DFT results

When adsorbed MoF on Mo(110) with preadsorbed O at 6.2 atoms/nm² (cell cross-section 1.12 nm^2) is calculated with rev-vdW-DF2, the shortest bond from adsorbate Mo to surface Mo is 2.44 Å and the Mo-F bond length within the adsorbate is 1.87 Å. We ran r²SCAN + Landauer transport on RuAl (CsCl structure) Σ3 (112)[1-10] STGB containing Cl substituted for Al (solute coverage 2.29 atoms/nm²) (remark: this method missed its lab check on pure metals' clean boundaries; may not be converged) and found that its specific resistance added to the clean boundary's is 0.338 fΩ m², its specific resistance is 0.993 fΩ m², its mean electron reflection probability is 57.6 % and its Landauer conductance per area is 0.5799 ×10¹⁵ S/m². We ran HISS + one-dimensional multiphonon theory with HSE06 coupling on interstitial N in monoclinic Ga2O3 (net spin moment: 0 μB for charge +3, 1 μB for charge +2, metastable defect configuration for charge +3) (remark: the same atoms are lower as another defect; the host also self-traps holes; the repulsion is overstated; such values missed their lab check badly, and real capture can be far faster) and found that its direct multiphonon capture cross-section at 300 K (hole capture at charge +2) is 2.3e-24 cm². We ran optB88-vdW//rev-vdW-DF2 on the reaction Ru(tmm)(CO)3(g) + CH3OH(g) → Ru(s) + CH3C(CH2)CH3(g) + HCHO(g) + 3 CO(g) (tmm: trimethylenemethane) (remark: this method missed its lab check, putting depositions too far uphill) and found that its electronic reaction energy is 2.34 eV, its reaction free energy with each gas at 1 bar (200 °C) is -0.08 eV, its reaction free energy with each gas at 1 bar (300 °C) is -0.53 eV and its reaction free energy with each gas at 1 bar (400 °C) is -0.97 eV. When Sn_5/α-Al2O3(0001) (clean surface) (unreacted with the surface) is calculated with r²SCAN+rVV10 (remark: this method missed its lab check; the flat form isn't level), the energy of the heaped or upright form less the flat-lying form is 0.06 eV. We ran r²SCAN on HSE06 geometries on interstitial C complexed with a substitutional Sb impurity in Si-I (charge 0, spin 1/2, about Cs symmetry, nucleus: Sb with 4 Si at 2.57 to 2.67 Å, part of the defect, 3.29 Å from the atom with the most spin) and found that its quadrupole coupling eQVzz/h of ¹²¹Sb is -87.3 MHz and its net spin on the atom (in its Voronoi cell) is 0.029 electrons. When an O atom (bonded to 2 In and 2 Zn; 2.66 Å from the defect) at interstitial H (charge +1; as a hydroxyl; nearest metals Zn at 2.3 Å, In at 2.5 Å, Zn at 2.7 Å, Zn at 2.7 Å and Zn at 2.8 Å) in In-Zn-O in the amorphous phase (In:Zn at. ratio 1:3) is calculated with LAK on r²SCAN geometries (remark: such values missed their lab check; a learned potential made the glass; includes a lasting rearrangement of the glass), the quadrupole coupling C_Q of ¹⁷O is 1.73 MHz. We ran harmonic transition-state theory on optB88-vdW//rev-vdW-DF2 on CF3C(O)CC(O)CF2O* → CF3C(O)CC(O)CFO* + F* on Cu(111) (remark: the same calculation in rev-vdW-DF2 missed its lab check on barriers) and found that its log10 of the forward rate constant in s⁻¹ (200 °C) is 10.4, its log10 of the forward rate constant in s⁻¹ (300 °C) is 10.8, its log10 of the forward rate constant in s⁻¹ (400 °C) is 11.1 and its log10 of the backward rate constant in s⁻¹ (300 °C, per site at unit coverages) is 5.2. We ran r²SCAN+rVV10//rev-vdW-DF2 on P adatom layer on the Al-terminated (001) face of the θ phase, CuAl2 (cell cross-section 1.46 nm^2) (remark: not checked against measurements; the surface itself rearranges; may be far too high, as forms that rebuild the surface were set aside) and found that its mean formation energy per adsorbate (10.9 per nm², against PH3(g) and H2(g)) is -0.64 eV and its mean formation energy per adsorbate (13.7 per nm², against PH3(g) and H2(g)) is -0.38 eV. We ran rev-vdW-DF2 on the band of the Ru-C stretch of CH bonded to two C and Ru (one mode per cell) at the reacting site after the step O-H* + RuCp2 → O-Ru(C5H5)* + CpH on α-cristobalite SiO2(101) with 4.9 single silanols per nm² (1.6 nm² cell) (remark: not checked against measurements; the product may have lower forms; less sure, as it couples to atoms that were held) and found that its infrared intensity (per cell, field normal to the surface) is 0.2 km/mol. When an O atom (bonded to 2 Al at 1.72 Å with an angle of 119°; 4.8 Å into the amorphous Al2O3 from the interface at the Ga face (0001) of GaN) in a stack of GaN(0001) with an overlayer of Al2O3 is calculated with hybrid DFT (HSE06) (remark: one small model of the interface; the glass has partly ordered), the intrinsic-atomic-orbital (IAO) charge of O (ground state) is -0.94 e. We ran harmonic transition-state theory on rev-vdW-DF2 on the reaction NiCp(NO)* → Ni(cyclo[CCHCHCHCH])(NO)* + H* on Si-terminated NiSi2(111) (remark: this method missed its lab check on barriers; the barrier may be too low, as DFT didn't follow the whole path) and found that its log10 of the forward rate constant in s⁻¹ (200 °C) is 0.9, its log10 of the forward rate constant in s⁻¹ (300 °C) is 3.0, its log10 of the forward rate constant in s⁻¹ (400 °C) is 4.4, its log10 of the backward rate constant in s⁻¹ (300 °C, per site at unit coverages) is 0.5 and its log10 of the reaction probability per collision from the gas (300 °C) is -1.1. We ran LAK on r²SCAN geometries on an O atom (bonded to 2 In and 1 Zn; 3.40 Å from the defect) at interstitial H (charge +1; as a hydroxyl; nearest metals Zn at 2.3 Å, Ga at 2.4 Å, Zn at 2.7 Å, In at 2.8 Å and Ga at 2.9 Å) in a-InGaZnO (In:Ga:Zn = 3:1:2) (remark: such values missed their lab check; a learned potential made the glass) and found that its quadrupole coupling C_Q of ¹⁷O is 4.81 MHz. We ran scalar-relativistic r²SCAN on an isolated La⁰–La⁰ atom pair (lowest-energy electronic state found) and found that its energy of the next electron configuration found above the lowest (0.9 Å apart) is 0.14 eV, its energy of the next electron configuration found above the lowest (1 Å apart) is 0.19 eV, its energy of the next electron configuration found above the lowest (1.1 Å apart) is 0.45 eV, its energy of the next electron configuration found above the lowest (1.2 Å apart) is 0.12 eV, its energy of the next electron configuration found above the lowest (1.3 Å apart) is 0.01 eV and its energy of the next electron configuration found above the lowest (1.5 Å apart) is 0.66 eV. We ran HSE06 on r²SCAN geometries on an O atom (bonded to 1 In, 1 Ga and 1 Zn; 2.78 Å from the defect) at interstitial H (charge -1; as H on metal; nearest metals Zn at 1.7 Å, In at 1.8 Å, Zn at 2.9 Å, In at 3.2 Å and Ga at 3.3 Å) in underdense amorphous InGaZnO4 of density 4.75 g/cm³ (remark: such values missed their lab check; a learned potential made the glass; usually not the lowest form at this charge) and found that its quadrupole coupling C_Q of ¹⁷O is 5.03 MHz. When P replacing O in monoclinic HfO2 (charge +2, spin 1/2, on the O site with 3 Hf at a mean 2.08 Å, about C1 symmetry, nucleus: P with 1 O at 1.69 Å and 3 Hf at 2.50 to 2.82 Å, part of the defect and with the most spin) is calculated with hybrid DFT (HSE06) (remark: this charge is never the stable one; the isotropic part lacks core polarization), the isotropic ³¹P hyperfine coupling a is 231 MHz and the axial ³¹P hyperfine coupling b (A∥ = a + 2b) is 229 MHz. When HCOO on CO-precovered Rh(111) (6.0 CO/nm²) (cell cross-section 1.01 nm^2) is calculated with RPBE//rev-vdW-DF2 (remark: the same calculation in rev-vdW-DF2 missed its lab check on clean surfaces), the formation energy (against H2O(g), CH4(g) and H2(g)) is 2.15 eV and the change in adsorption energy from the clean surface (positive if weaker) is 0.15 eV. We ran HSE06 on r²SCAN geometries on an O atom (bonded to 2 In and 1 Ga; 2.47 Å from the defect) at an O vacancy holding one H (charge +1; as H on metal; the missing O was bonded to 3 In and 1 Ga; nearest metals In at 2.2 Å, In at 2.2 Å, In at 2.3 Å, Ga at 2.4 Å and In at 3.1 Å) in a-InGaZnO (In:Ga:Zn = 4:1:1) (remark: such values missed their lab check; a learned potential made the glass) and found that its quadrupole coupling C_Q of ¹⁷O is 5.90 MHz. We ran transition-state theory on r²SCAN-D4//PBE0-D3(BJ) on the gas-phase reaction SnMe3(NiPr2) → SnHMe3 + iPrN=CMe2 (remark: not checked against measurements) and found that its log10 of the high-pressure rate constant in s⁻¹ (200 °C) is -10.6, its log10 of the high-pressure rate constant in s⁻¹ (300 °C) is -6.4 and its log10 of the high-pressure rate constant in s⁻¹ (400 °C) is -3.5. We ran r²SCAN+rVV10 + transition-state theory with a kT/h prefactor on a germanium dangling bond back-bonded to three germanium atoms near the interface of GeO2 with Ge(001) (model #2) (2.3 Å into the Ge from interface 1, total charge 0, reaction: Ge• + H2 → Ge-H + H) (remark: one path at one site in one model; the released atom ends up bonded, not free; not checked against measurements) and found that its log10 of the zero-point-corrected forward rate per second (at 125 °C) is 0.3 and its log10 of the zero-point-corrected forward rate per second (at 400 °C) is 5.7. We ran transition-state theory on r²SCAN+rVV10 on the reaction Si-H + H2S → Si-SH + H2 of one molecule with one Si-H bond in hydrogenated silicon nitride glass (SiN:H, H atomic fraction 20%) represented by Si44N62H26 (one representative 1.47 Å bond, attacked Si coordinated by 1 H and 3 N, leaving H by 1 Si) (remark: not checked against measurements; the glass is a bond-switching model; other bonds change too; leaves out any barrier to the bond's final parting; no tunnelling or back reaction) and found that its log10 of the prefactor in s⁻¹ (including the zero-point term, 900 °C) is 13.4. When interstitial O in bixbyite In2O3 (space group Ia-3) (charge +1, spin 1/2, about C1 symmetry, nucleus: O with 1 O at 1.32 Å and 2 In at 2.18 to 2.32 Å, part of the defect and with the most spin) is calculated with r²SCAN on HSE06 geometries, the quadrupole coupling eQVzz/h of ¹⁷O is 14.0 MHz and the net spin on the atom (in its Voronoi cell) is 0.512 electrons. We ran ωB97X-D3(BJ) on the gas-phase oxygen transfer Ir(MeCp) + N2O → IrO(MeCp) + N2 and found that its reaction entropy at 298 K and 1 bar is -24.5 J/(mol K) and its zero-point contribution to the reaction enthalpy is 0.1 kJ/mol. We ran transition-state theory on optB88-vdW//r²SCAN+rVV10 on the reaction Hf(NMe2)4 → C8H23HfN4* + H* (by C-H scission; Hf(NMe2)4 = tetrakis(dimethylamido)hafnium) at a full inhibitor layer of (dimethylamino)trimethylsilane (bound by SiMe3(NMe2) → SiC5H14N* + ½ H2; 2.0 per nm²) on clean Co(0001) (1.47 nm² slab cell, gas phase at 10 Pa) (remark: not checked against measurements; an unconfirmed saddle; the inhibitors move aside, over an unknown barrier; with estimated vibrations) and found that its Arrhenius activation energy of the reaction from the adsorbed state (250 °C) is 1.04 eV, its log10 of the rate constant of the reaction from the adsorbed state in s⁻¹ (250 °C) is -0.1, its log10 of the reverse rate constant in s⁻¹ (250 °C) is 9.2 and its log10 of the reaction probability per collision (250 °C) is -9.7.